{"formula": "Ca3Pt8In", "sg": "R3m", "case": "Sn substituting for In, 1 in 4", "xc": "PET-OMAD-S (machine-learned potential)", "energy of substitution [eV]": 0.19}